DFT results

At the r2SCAN with HSE06's shift level, melt-quenched amorphous Zn₀.₆₂In₀.₃₈Ox (remark: a learned potential made the glass) shows a n (λ = 633 nm) of 2.156.